{"formula": "BaCaPtAl", "sg": "R3m, rhombohedral", "xc": "HSEsol", "density of electronic states g(E) within roughly 0.4 eV on either side of the Fermi level [states/eV per atom]": 0.737}
{"formula": "Zr2Ag3PdSn2", "sg": "Pn-3m", "xc": "PBEsol", "density of electronic states g(E) within roughly 0.4 eV on either side of the Fermi level [states/eV per atom]": 0.507, "ω_max(Γ) of the simulation cell [cm^-1]": 198.5}
{"formula": "Nb3Si2", "sg": "P4/mbm, tetragonal", "case": "Gd-for-Nb substitution (4-fold site), 1/18 substitution", "xc": "PBEsol", "density of electronic states g(E) within roughly 0.4 eV on either side of the Fermi level [states/eV per atom]": 0.574, "spin polarization ratio near the Fermi energy [%]": -0.86, "net spin magnetization integrated over the cell [Bohr magnetons]": 6.982, "maximum spin magnetic moment on a single atom [Bohr magnetons]": 6.925}
{"formula": "Hf2Ti2N3", "sg": "P-1, triclinic", "case": "neutral Hf-on-Ti antisite defect, 35-atom simulation cell", "xc": "r2SCAN", "density of electronic states g(E) within roughly 0.4 eV on either side of the Fermi level [states/eV per atom]": 0.402}
{"formula": "V3Pd5", "sg": "Cmmm, orthorhombic", "case": "Ti-for-vanadium substitution (next to 8 Pd and 4 V), 1/12 substitution", "xc": "r2SCAN+D3(BJ)-ATM", "density of electronic states g(E) within roughly 0.4 eV on either side of the Fermi level [states/eV per atom]": 1.065}
{"formula": "pyrochlore Y2Ir2O7", "case": "Sb-for-Ir substitution, 1/8 substitution", "xc": "HISS", "density of electronic states g(E) within roughly 0.4 eV on either side of the Fermi level [states/eV per atom]": 0.126}
{"formula": "1T-TaS2", "sg": "P-3m1", "case": "I substituting for S, 25% I", "xc": "TASK", "density of electronic states g(E) within roughly 0.4 eV on either side of the Fermi level [states/eV per atom]": 0.481}
{"formula": "Ag2SnSb", "sg": "P21/m, monoclinic", "case": "neutral Ag-on-Sn antisite defect, 32-atom simulation cell", "xc": "r2SCAN-L", "density of electronic states g(E) within roughly 0.4 eV on either side of the Fermi level [states/eV per atom]": 0.367}
{"formula": "Rh5In6", "sg": "Immm", "case": "Pb substituting for In (12-fold site), 8.33% Pb", "xc": "MS-PBEl", "density of electronic states g(E) within roughly 0.4 eV on either side of the Fermi level [states/eV per atom]": 0.431}
{"formula": "YURh4B4C2", "sg": "Cmmm, orthorhombic", "xc": "AM05", "density of electronic states g(E) within roughly 0.4 eV on either side of the Fermi level [states/eV per atom]": 0.728, "spin polarization ratio near the Fermi energy [%]": 53.20, "maximum spin magnetic moment on a single atom [Bohr magnetons]": 1.452}
{"formula": "Ba3NbSn2O9", "sg": "P-3m1, trigonal", "xc": "WC", "density of electronic states g(E) within roughly 0.4 eV on either side of the Fermi level [states/eV per atom]": 0.160}
{"formula": "Cu8Sb", "sg": "I4/mmm, tetragonal", "case": "neutral Cu vacancy (next to 11 Cu and 1 Sb), 27-atom simulation cell", "xc": "r2SCAN+SOC", "density of electronic states g(E) within roughly 0.4 eV on either side of the Fermi level [states/eV per atom]": 0.304}
{"formula": "BaZnAl3", "sg": "I4mm, tetragonal", "case": "Ge-for-Al substitution (5-fold site), 1/15 substitution", "xc": "r2SCAN+SOC", "density of electronic states g(E) within roughly 0.4 eV on either side of the Fermi level [states/eV per atom]": 0.307}
{"formula": "Ca2Ag3Ga4Al", "sg": "P-4m2, tetragonal", "case": "neutral Al-on-Ca antisite defect, 30-atom simulation cell", "xc": "BEEF-vdW", "density of electronic states g(E) within roughly 0.4 eV on either side of the Fermi level [states/eV per atom]": 0.410}
{"formula": "Pt2Si3", "sg": "P63/mmc, hexagonal", "xc": "HSE06", "density of electronic states g(E) within roughly 0.4 eV on either side of the Fermi level [states/eV per atom]": 0.211}
{"formula": "ScTeS", "sg": "Cmcm, orthorhombic", "case": "neutral interstitial O atom, 36-atom simulation cell", "xc": "BLYP", "density of electronic states g(E) within roughly 0.4 eV on either side of the Fermi level [states/eV per atom]": 0.236}
{"formula": "FeAl6", "sg": "Cmcm, orthorhombic", "case": "Sc-for-Al substitution (site 2 of 3), 1/24 substitution", "xc": "HSEsol", "density of electronic states g(E) within roughly 0.4 eV on either side of the Fermi level [states/eV per atom]": 0.245}
{"formula": "K2NbRuO6", "sg": "Fm-3m, cubic", "case": "neutral interstitial C atom, 30-atom simulation cell", "xc": "HSE06", "density of electronic states g(E) within roughly 0.4 eV on either side of the Fermi level [states/eV per atom]": 0.319}
{"formula": "Sr2AuZn4Al3", "sg": "P-4m2", "case": "neutral Al vacancy (4-fold site), 40-atom cell", "xc": "WC", "density of electronic states g(E) within roughly 0.4 eV on either side of the Fermi level [states/eV per atom]": 0.452}
{"formula": "RhZn2Ga", "sg": "P63/mmc, hexagonal", "case": "neutral Zn-on-Ga antisite defect, 32-atom simulation cell", "xc": "HISS", "density of electronic states g(E) within roughly 0.4 eV on either side of the Fermi level [states/eV per atom]": 0.367}
{"formula": "HfNiCuIn", "sg": "P-3m1", "case": "neutral Cu-on-Ni antisite, 32-atom cell", "xc": "PBEsol", "density of electronic states g(E) within roughly 0.4 eV on either side of the Fermi level [states/eV per atom]": 0.509}
{"formula": "TaNbAl2", "sg": "P4/mmm", "xc": "TM", "density of electronic states g(E) within roughly 0.4 eV on either side of the Fermi level [states/eV per atom]": 0.483}
{"formula": "Ti6IrGe2", "sg": "P-62m, hexagonal", "xc": "HSEsol", "density of electronic states g(E) within roughly 0.4 eV on either side of the Fermi level [states/eV per atom]": 0.717}
{"formula": "Ru2Co8In5Ga", "sg": "I4/mmm", "xc": "r2SCAN", "density of electronic states g(E) within roughly 0.4 eV on either side of the Fermi level [states/eV per atom]": 0.568, "spin polarization ratio near the Fermi energy [%]": -17.91, "maximum spin magnetic moment on a single atom [Bohr magnetons]": 1.749}
{"formula": "PdRuF6", "sg": "R-3", "case": "Cr substituting for Ru, 1 in 4", "xc": "HSE06", "remark": "doubtful: the cell isn't fully relaxed", "density of electronic states g(E) within roughly 0.4 eV on either side of the Fermi level [states/eV per atom]": 0.011, "net spin magnetization integrated over the cell [Bohr magnetons]": 0.000, "maximum spin magnetic moment on a single atom [Bohr magnetons]": 1.698}
{"formula": "In5Ga2Te5Se2", "sg": "P1, triclinic", "xc": "HSEsol", "density of electronic states g(E) within roughly 0.4 eV on either side of the Fermi level [states/eV per atom]": 0.362}
{"formula": "NbIr7", "sg": "Fm-3m, cubic", "xc": "PBEsol", "density of electronic states g(E) within roughly 0.4 eV on either side of the Fermi level [states/eV per atom]": 0.742}
{"formula": "In5AlN4P2", "sg": "P3m1", "xc": "GAM", "density of electronic states g(E) within roughly 0.4 eV on either side of the Fermi level [states/eV per atom]": 0.084}
{"formula": "YPd7", "sg": "Fm-3m", "case": "neutral H interstitial, 32-atom cell", "xc": "r2SCAN+SOC", "remark": "doubtful", "density of electronic states g(E) within roughly 0.4 eV on either side of the Fermi level [states/eV per atom]": 0.956}
{"formula": "Sn2Se3", "sg": "R-3m", "case": "neutral Sn interstitial, 35-atom cell", "xc": "HSE06+D3(BJ)", "density of electronic states g(E) within roughly 0.4 eV on either side of the Fermi level [states/eV per atom]": 0.381}
{"formula": "Cu2ZnSnSe2Te2", "sg": "Fmm2, orthorhombic", "case": "Mg-for-Cu substitution, 1/8 substitution", "xc": "PBEsol", "density of electronic states g(E) within roughly 0.4 eV on either side of the Fermi level [states/eV per atom]": 0.209}
{"formula": "Mg2In4Ga", "sg": "P1", "case": "Zn substituting for In (site 8 of 8), 1 in 16", "xc": "r2SCAN+rVV10", "density of electronic states g(E) within roughly 0.4 eV on either side of the Fermi level [states/eV per atom]": 0.384}